Calculated properties

With DFT (r2SCAN), we obtain for a neutral Zr vacancy (Vac$_\text{Zr}$) in monoclinic ZrVO$_4$ (P2/c, no. 13) (24-atom host supercell, chemical potentials taken from the elemental phases) a formation energy of 8.95 eV. Calculations on a neutral Cl vacancy (V$_\text{Cl}$) in rhombohedral cesium hexachloroantimonate (R$\bar{3}$, no. 148) (32-atom host supercell, chemical potentials taken from the elemental phases) with DFT (PBEsol) yield a formation energy of 1.25 eV. Calculations on a neutral lattice vacancy (V$_\text{Se}$) (site 2 of 4) in orthorhombic selenium (P2$_1$2$_1$2$_1$, no. 19) (32-atom host supercell, chemical potentials taken from the elemental phases) with r2SCAN+rVV10 (remark: doubtful: it includes the strain energy of another functional's geometry) yield a formation energy of 0.20 eV. Calculations on a neutral Ga vacancy (V$_\text{Ga}$) (site 4 of 6) in monoclinic Ga$_6$Al$_2$N$_5$P$_3$ (Pm, no. 6) (32-atom host supercell, chemical potentials taken from the elemental phases) with hybrid DFT (HSE06) (remark: doubtful: it includes the strain energy of another functional's geometry) yield a formation energy of 3.56 eV. With DFT (PBEsol), we obtain for a neutral Nb-on-Mo antisite defect (Nb$_\text{Mo}$) (site 2 of 4) in cubic NbMo$_{15}$ (Pm$\bar{3}$m, no. 221) (Mo-rich limit, 32-atom supercell) a formation energy of 0.04 eV. Calculations on a neutral Ge-on-Se antisite defect (Ge$_\text{Se}$) (site 2 of 4) in rhombohedral Sc$_2$GeSe$_4$ (R3m, no. 160) (28-atom host supercell, chemical potentials taken from the elemental phases) with rev-vdW-DF2 (remark: doubtful: it includes the strain energy of another functional's geometry) yield a formation energy of 3.74 eV. Calculations on a neutral W-on-Mg antisite defect (W$_\text{Mg}$) in tetragonal Mg$_2$WRh$_3$ (P4/mmm, no. 123) (24-atom host supercell, chemical potentials taken from the elemental phases) with hybrid DFT (HSE06) (remark: doubtful: it includes the strain energy of another functional's geometry) yield a formation energy of 0.57 eV. Calculations on a neutral Mg vacancy (V$_\text{Mg}$) (site 3 of 3) in tetragonal Mg$_3$ZrIr$_4$ (P4/mmm, no. 123) (32-atom host supercell, chemical potentials taken from the elemental phases) with GAM (remark: doubtful: it includes the strain energy of another functional's geometry) yield a formation energy of 3.39 eV. Calculations on a neutral Ga vacancy (V$_\text{Ga}$) (site 3 of 3) in tetragonal La$_2$Au$_3$ZnGa$_4$ (P$\bar{4}$m2, no. 115) (30-atom host supercell, chemical potentials taken from the elemental phases) with MACE-MPA-0 (machine-learned potential) yield a formation energy of 1.44 eV. Calculations on a neutral Y-on-Sc antisite (site 2 of 2) in Y2Sc4InN7 (C2/m) (42-atom cell, from the pure elements) with hybrid DFT (HSE06) (remark: doubtful: it includes the strain energy of another functional's geometry) yield a formation energy of 0.56 eV. With DFT (r2SCAN), we obtain for a neutral Cu-on-Ni antisite defect (Cu$_\text{Ni}$) in orthorhombic Co$_2$NiCu$_5$ (Pmm2, no. 25) (32-atom host supercell, chemical potentials taken from the elemental phases) a formation energy of -0.14 eV. With PET-OMat-S (machine-learned potential), we obtain for a neutral Si vacancy (V$_\text{Si}$) (site 2 of 7) in trigonal SnGe$_4$Si$_7$ (P3m1, no. 156) (36-atom host supercell, chemical potentials taken from the elemental phases) a formation energy of 0.51 eV. Calculations on a neutral Mo vacancy in MoCr2 (Fd-3m) (24-atom cell, Mo-rich) with DFT (PBEsol) yield a formation energy of 3.60 eV. Calculations on a neutral N vacancy (V$_\text{N}$) (site 3 of 5) in monoclinic Hf$_3$Zr$_2$N$_5$ (Cm, no. 8) (30-atom host supercell, chemical potentials taken from the elemental phases) with PET-OMAD-S (machine-learned potential) yield a formation energy of 3.76 eV. Calculations on a neutral Rh-on-Ir antisite defect (Rh$_\text{Ir}$) (site 2 of 2) in hexagonal MoIr$_6$Rh (P$\bar{6}$m2, no. 187) (24-atom host supercell, chemical potentials taken from the elemental phases) with hybrid DFT (HSE06) (remark: doubtful: it includes the strain energy of another functional's geometry) yield a formation energy of 0.00 eV. Calculations on a neutral Si vacancy (V$_\text{Si}$) (site 1 of 3) in tetragonal Si$_5$GeSn$_4$ (I$\bar{4}$m2, no. 119) (30-atom host supercell, chemical potentials taken from the elemental phases) with hybrid DFT (HSE06) (remark: doubtful: it includes the strain energy of another functional's geometry) yield a formation energy of 2.30 eV. Calculations on a neutral Fe-on-vanadium antisite defect (Fe$_\text{V}$) in cubic V$_6$FeIr (Pm$\bar{3}$, no. 200) (32-atom host supercell, chemical potentials taken from the elemental phases) with PET-OMat-S (machine-learned potential) yield a formation energy of 0.43 eV. With DFT (r2SCAN), we obtain for a neutral interstitial B atom (B$_\text{i}$) in tetragonal SrNiGa$_3$ (I4mm, no. 107) (25-atom host supercell, chemical potentials taken from the elemental phases) a formation energy of 1.34 eV. Calculations on a neutral Sn vacancy (V$_\text{Sn}$) in orthorhombic Ti$_5$Ga$_2$Sn (Fmmm, no. 69) (32-atom host supercell, chemical potentials taken from the elemental phases) with BEEF-vdW (remark: doubtful: it includes the strain energy of another functional's geometry) yield a formation energy of 2.81 eV. Calculations on a neutral Pb-on-Y antisite defect (Pb$_\text{Y}$) (8-fold site) in hexagonal Y$_5$NiPb$_3$ (P6$_3$/mcm, no. 193) (36-atom host supercell, chemical potentials taken from the elemental phases) with PET-OMat-S (machine-learned potential) yield a formation energy of 1.17 eV. Calculations on a neutral Mo vacancy (V$_\text{Mo}$) in orthorhombic W$_2$Mo (Cmmm, no. 65) (W-rich limit, 24-atom supercell) with r2SCAN-L (remark: doubtful: it includes the strain energy of another functional's geometry) yield a formation energy of 3.36 eV. Calculations on a neutral In vacancy (V$_\text{In}$) in hexagonal Nb$_4$InGaC$_2$ (P$\bar{6}$m2, no. 187) (32-atom host supercell, chemical potentials taken from the elemental phases) with MACE-MPA-0 (machine-learned potential) yield a formation energy of 1.77 eV. With DFT (r2SCAN), we obtain for a neutral Sc vacancy in Sc6In2O (Fm-3m) (36-atom cell, from the pure elements) a formation energy of 1.13 eV. With DFT (r2SCAN), we obtain for a neutral C-on-Ge antisite defect (C$_\text{Ge}$) (site 1 of 2) in trigonal SnSi$_4$C$_3$Ge$_2$ (P3m1, no. 156) (30-atom host supercell, chemical potentials taken from the elemental phases) a formation energy of -1.12 eV.